Computed values

- rearranged form of bare monoclinic HfO2(001), then modified (O replaced by S: 8.5 per nm²), recoil ejection of HfS from the surface, kick along the outward normal to the group HfS as a whole with ligands that it shared with its neighbours, which has 2 Hf-O, 3 Hf-S and 1 S-Hf bonds to the surface and whose Hf lies 1.38 Å below the highest atom, 1.06 nm² cell at 0 K, one trajectory after a recoil of 15.58 eV, the departing fragment being the kicked atoms with any ligands that hung on them, less any that have broken away: r²SCAN molecular dynamics peak restoring force F<sub>max</sub> on the ejecting fragment 5.34 eV/Å, Δz of the departing fragment at the maximum restoring force 0.64 angstrom
- O vacancy with added H and NH2 near the interface of SiO2 on Si(001) (model 2), depth in Si = 0.8 Å, relative to interface 1: r2SCAN (remark: one site in one model; a metastable level in HSE06; a lower structure may be missing; the same calculation in HSE06 missed its lab check) (+2/+1) charge transition level above the Si VBM 0.04 eV
- non-crystalline In–Ga–Zn oxide with [In]:[Ga]:[Zn] = 1:3:2, In atom (bonded to 5 O; 3.31 Å from the defect) at an O vacancy holding one H (charge -1; as H on metal; the missing O was bonded to 2 Ga and 1 Zn; nearest metals Ga at 1.6 Å, Zn at 1.7 Å, Ga at 1.9 Å, Ga at 2.9 Å and Zn at 3.4 Å): LAK on r²SCAN geometries (remark: such values missed their lab check, which had only other elements; a learned potential made the glass; it may ionize in a larger cell; metals trap two of the electrons, and in HSE06 such forms are almost never as stable as charge +1) ¹¹⁵In quadrupole coupling C_Q (eQV_zz/h) -304 MHz
- W substitution for Si at the (114)[1-10] symmetric tilt GB in C11b-type MoSi<sub>2</sub>, one solute per 0.81 nm² of boundary area: PBEsol (remark: not checked against measurements; the fracture surfaces are metastable) Δ(2γ_int) per solute atom in the Rice-Wang model, solute at its most stable site on either fracture surface (negative = embrittling) 0.59 eV
- thermal ALD process for TiSi2 with a TiI4 dose, then a SiH2I2 dose, on Si/Ti-terminated C54-TiSi2(131) (cell axes a < b < c), doses: 10 Pa for 2 s then 100 Pa for 10 s, with 5 s purges: a mean-field microkinetic model on optB88-vdW//rev-vdW-DF2 (worse than guessing on published processes) (remark: this model missed its lab check; some by-products' volatility is assumed; saturation is unsure, as dense layers rebuild the surface; self-limited growth) net number of Si atoms deposited per unit area per cycle at 400 °C 4.5 atoms/nm², net number of Ti atoms deposited per unit area per cycle at 400 °C 2.2 atoms/nm²
- amorphous SiO2 with 4.1 OH per nm², band of the O-H stretch of OH bonded to Si (one mode per cell) at the reacting site before the step (O)2Hf(NEtMe)2* + H2O → (O)2Hf(NEtMe)(OH)* + HNEtMe (earlier: Hf(NEtMe)4 binds at O-H and loses NEtMe as HNEtMe, then the grafted group loses NEtMe as HNEtMe to another O-H), 1.5 nm² cell: PBEsol (remark: not checked against measurements; one small patch, and a learned potential made the glass; rough, from few k-points) IR intensity per cell summed over both in-plane directions 36 km/mol
- zinc blende silicon carbide, substitutional Au on the Si site, 3C polytype, charge -2, spin 1/2, about Cs symmetry, nucleus: C with 4 Si at 1.87 to 1.91 Å, 2.92 Å from the atom with the most spin, mean of 2 alike: HSE06 ¹³C hyperfine tensor eigenvalue with the smallest absolute value 12.9 MHz, ¹³C hyperfine principal value A<sub>2</sub> (intermediate in magnitude) 13.0 MHz, ¹³C hyperfine principal value A<sub>zz</sub> (largest in magnitude) 21.7 MHz, core-polarization contribution to the ¹³C isotropic hyperfine coupling constant -2.87 MHz
- CuAl<sub>2</sub> (copper dialuminide) in I4/mcm, vacancy-assisted Pt migration, initial configuration Pt on Al site plus V(Al), ground-state pair has Pt shifted to the Cu site: r2SCAN (remark: not checked against measurements; the host rearranges differently round the pair and the lone vacancy) solute–vacancy binding energy (positive = attractive) 0.27 eV
- Ti2CN in I41/amd, Cr migration by the vacancy mechanism, an ordered alloy, on Ti's site, paired with a vacancy of Ti: r2SCAN (remark: this method missed its lab check) diffusion activation energy at constant vacancy concentration 4.20 eV
- gaseous SnMe3(NEt2), name: (diethylamido)trimethyltin: G0W0@ωB97X-D3(BJ)//ωB97X-D3(BJ) (remark: not checked against measurements) vertical ionization energy from occupied level 8 (counted from the HOMO, degenerate levels as one) 13.8 eV, vertical ionization energy from occupied level 9 (counted from the HOMO, degenerate levels as one) 14.1 eV, vertical ionization energy from occupied level 10 (counted from the HOMO, degenerate levels as one) 14.7 eV, vertical ionization energy from occupied level 11 (counted from the HOMO, degenerate levels as one) 15.4 eV, vertical ionization energy from occupied level 12 (counted from the HOMO, degenerate levels as one) 15.6 eV, vertical ionization energy from occupied level 13 (counted from the HOMO, degenerate levels as one) 16.1 eV
- RuSi (ruthenium monosilicide) in Pm-3m, freestanding 1.44 nm (110) film, at 300 K, for charge transport in the [001] direction in a slab of 7 atomic planes: PBEsol on rescaled r²SCAN geometries (remark: not checked against measurements) ballistic conductance per unit width 13.0 G₀/nm, G<sub>ballistic</sub>/A 0.700 ×10¹⁵ S/m², Sharvin conductance per unit area relative to the bulk value 1.54, conductivity ratio σ/σ<sub>bulk</sub> assuming equal, constant relaxation times 1.10
- the gas-phase dissociative electron attachment e⁻ + TeH(hmds) → TeH⁻ + hmds, hmds: bis(trimethylsilyl)amido: ωB97M-V//ωB97X-D3(BJ) (remark: not checked against measurements) thermodynamic energy threshold E<sub>thr</sub> at 0 K 0.31 eV
- the aqueous cleavage of the Si-N bond of Si(NH2)2(OH)-NH2 (a cluster model of silicon nitride) by HF2⁻ with NH4⁺, 3 further explicit waters, etchant at 1 mol/L, its parts already together, associative path: LC-ωPBE-D3(BJ)/SMD//B3LYP-D4 (remark: this method missed its lab check; ωB97M-V's Si-N barriers are far below those from measured etch rates) Δ‡G at 25 °C (greatest increase from the reactants or any preceding local minimum, counting those off the path) 32.0 kJ/mol, log10 k (Eyring, per bond, k in s⁻¹, 25 °C, 1 M preassociated etchant) 7.2
- O_i near the interfaces of HfO<sub>2</sub> with a SiO<sub>2</sub> interlayer on Si(001), 0.9 Å into the amorphous HfO2 from interface 2, the first interface of SiO2 with HfO2, bonded to 1 Hf + 1 O + 1 Si at charge 0, bonded to 1 Hf + 2 Si at charge -2: HSE06 (remark: one site in one model; one charge is only metastable; includes a wider rearrangement of the stack; the defect moves or rebonds away from this site; not converged with the cell's size; its depth differs with its charge; this method missed its lab check; includes rebonding) 1D configuration coordinate offset ΔQ, charge states 0/-1 13.7 amu^½ Å
- OsAl in Pm-3m, migration of the P interstitial: r²SCAN+rVV10 on rescaled r²SCAN geometries (remark: not checked against measurements) E<sub>m</sub> (3D diffusion, without ZPE) 0.54 eV, energy barrier to diffusion in 3D with zero-point vibrational energy from r2SCAN 0.51 eV
- rutile-type GeO<sub>2</sub>(110) slab with 5.6 HCl per nm² adsorbed on its originally bare surface, surface unit cell of 1.07 nm²: r²SCAN+rVV10 (remark: from a provisional projection; sensitive to the slab's thickness) arithmetic mean of the Cl-Ge ICOHP over added Cl atoms bonded to 1 Ge -5.50 eV, mean ICOBI per Cl–Ge bond, added Cl with 1 Ge neighbors 0.69
- MoBr4 adsorbed on Mo(110) precovered with 10.7 CO per nm², 1.12 nm² cell: rev-vdW-DF2 (remark: it may split as it lands; a ligand has nearly left the adsorbed molecule) adsorbate net charge from Bader charge analysis 0.64 e, ΔΦ (after minus before adsorption) -0.76 eV, highest harmonic vibrational frequency of the adsorbate 318 cm-1
- (0001)-oriented α-phase Al<sub>2</sub>O<sub>3</sub> (initially adsorbate-free) with 2 Br substituted per O removed, at 2.9 O removed per nm², surface unit cell of 1.37 nm²: HSE06//r²SCAN+rVV10 (remark: a rebuilt layer, which a real surface needn't reach) shift of the vacuum level from the unmodified surface, relative to the potential deep in the slab 2.00 eV
- Os in P63/mmc, Cr on Os's site at the I2 stacking fault on (0001): r2SCAN (remark: this method missed its lab check; the guest's magnetic state differs between sites) change in fault energy per 1% of sites, estimated for a dilute random solid solution -8.3 mJ/m²
- monoclinic zirconium dioxide, substitutional N on the O site paired with substitutional Ti on the Zr site, charge 0, spin 1/2, on the O site with 3 Zr at a mean 2.09 Å, about C1 symmetry, nucleus: O with 3 Zr at 2.03 to 2.18 Å, 2.82 Å from the atom with the most spin: r²SCAN on HSE06 geometries (remark: this charge is never the stable one; the sign means little, as η is near 1) ¹⁷O NQCC -0.78 MHz
- Mo<sub>3</sub>Al in Pm-3n, vacancy-assisted Co migration, substitutional on the Mo site, paired with V_Mo: optB86b-vdW on r²SCAN geometries (remark: the same calculation in r2SCAN missed its lab check; an upper bound) diffusion activation energy at constant vacancy concentration 2.42 eV
- C<sub>2</sub>H<sub>6</sub>* dissociation to C<sub>2</sub>H<sub>5</sub>* + H* at the (100) surface of iridium: harmonic transition-state theory on RPBE//rev-vdW-DF2 common logarithm of the rate constant of the back reaction in s⁻¹ per site, at 300 °C and unit coverages 7.2, log₁₀ of the surface reaction probability per collision from the gas phase at 300 °C -8.2
- LiNbO3-type lithium tantalate, substitutional Na on the Ta site: r2SCAN d<sub>NN</sub>(Na–O) at q = 0 2.08 angstrom, Na dopant offset from the lattice site at q = 0 0.38 angstrom
- non-crystalline In–Ga–Zn oxide with [In]:[Ga]:[Zn] = 5:1:6, Zn atom (neighbours O at 1.84, 1.88 and 1.89 Å; nearest metal Zn at 2.94 Å; 2.34 Å from the defect) at an O vacancy (charge +2; the missing O was bonded to 1 In and 3 Zn; nearest metals Zn at 2.2 Å, In at 2.3 Å, Zn at 2.3 Å, Zn at 2.9 Å and Zn at 3.7 Å): HSE06 on r²SCAN geometries (remark: such values missed their lab check; a learned potential made the glass; includes a lasting rearrangement of the glass) ⁶⁷Zn quadrupole coupling C_Q (eQV_zz/h) 57.5 MHz, η (EFG) 0.06
- C interstitial near the nitrided SiO<sub>2</sub>/4H-SiC interface on the polar faces, 0.6 Å into the amorphous SiO2 from interface 2, the C face, (000-1), of 4H-SiC against nitrided SiO2, bonded to 1 N + 1 O + 1 Si at charge +2, bonded to 1 N + 1 O + 2 Si at charge -2: TASK (remark: one site in one model; includes a wider rearrangement of the stack; the same calculation in HSE06 missed its lab check) effective correlation energy U_eff at charge state -1 0.59 eV
- reaction SiHCl<sub>3</sub>* → SiHCl<sub>2</sub>* + Cl* on Si-terminated TaSi<sub>2</sub>(10-12) precovered with 7.9 CH<sub>3</sub>O per nm², 1.53 nm² surface supercell: harmonic transition-state theory on optB88-vdW//rev-vdW-DF2 (remark: the same calculation in rev-vdW-DF2 missed its lab check on clean surfaces' barriers; the layer has a lower arrangement that the search missed; the surface itself rearranges; counts from the reactant's rearranged layer; the top may be too high, as its layer is in a higher form than the reactant's; the search may have missed a lower arrangement of the layer; may include a further rebuilding of the surface; the barrier may be too low, as DFT didn't follow the whole path) log10(s<sub>r</sub>) at 300 °C, with s<sub>r</sub> the reactive sticking coefficient without blocking by the layer -4.5
- c-boron nitride, substitutional C on the N site paired with substitutional C on the N site, charge +1, spin 1/2, about C2v symmetry, nucleus: B with 4 N at 1.54 to 1.56 Å, 3.83 Å from the atom with the most spin, mean of 2 alike: PBEsol on HSE06 geometries ¹¹B Fermi contact term A<sub>iso</sub> 1.41 MHz, axial part b of the boron-11 hyperfine tensor (where A∥ = a + 2b) 1.51 MHz, boron-11 quadrupole coupling constant (QCC) 0.09 MHz, net unpaired spin inside the atomic Voronoi polyhedron 0.009 electrons
- beta-Ga2O3 in C2/m, C on O's site next to Zn on Ga's site, charge 0, spin 1/2, on the Ga site with 4 O at a mean 1.84 Å and the O site with 3 Ga at a mean 1.87 Å, about C1 symmetry, nucleus: Ga with 4 O at 1.81 to 2.00 Å, 2.85 Å from the atom with the most spin: PBEsol on HSE06 geometries ⁶⁹Ga quadrupolar coupling constant C<sub>Q</sub> 43.6 MHz, net unpaired spin inside the atomic Voronoi polyhedron 0.004 electrons
- YAl3N4 in Cm, K on Y's site, an ordered alloy, in the growth that favours it most, with chemical potentials relative to the elements of 0 eV for K and -2.89 eV for Y: r²SCAN with HSE06 band edges (remark: the host itself is unstable; the chemical potentials are unsure; an unsure finite-size correction; not checked against measurements) formation energy at the VBM for charge state +4 1.62 eV
- non-crystalline In–Ga–Zn oxide with [In]:[Ga]:[Zn] = 3:2:1, O atom (bonded to 1 In and 2 Ga; 2.68 Å from the defect) at interstitial H (charge +1; as a hydroxyl; nearest metals Ga at 2.4 Å, Zn at 2.5 Å, Ga at 2.8 Å, Zn at 2.9 Å and Ga at 3.1 Å): LAK on r²SCAN geometries (remark: such values missed their lab check; a learned potential made the glass; the sign means little, as η is near 1) nuclear quadrupole coupling constant C_Q of ¹⁷O -4.28 MHz
- OH⁻-induced Si–O bond scission in Si(CH<sub>3</sub>)(OH)<sub>2</sub>–OSiH<sub>3</sub> (low-k OSG cluster model) in aqueous solution, etchant at 1 mol/L, no additional explicit waters, associative path: ωB97M-V/C-PCM//B3LYP-D4 (remark: this method missed its lab check; the change with temperature is unreliable; with so few waters the barrier may be far off) log10 of the Eyring rate constant per bond (s⁻¹) at 80 °C and 1 M etchant 4.8
- zinc blende ZnS in F-43m, B interstitial: r²SCAN with HSE06 band edges (remark: a lower state may be missing; an unsure finite-size correction) ZPL (e⁻ capture at q = +3) 1.75 eV, structural relaxation energy after a defect of charge +3 captures an electron 0.44 eV, average phonon energy for electron capture in charge state +3 28 meV, HR factor S, lower limit (e⁻ capture, charge state +3) 15.8, classical barrier for nonradiative electron capture in the +3 charge state 0.96 eV, free-to-bound emission linewidth at 300 K (electron capture in charge state +3) 0.37 eV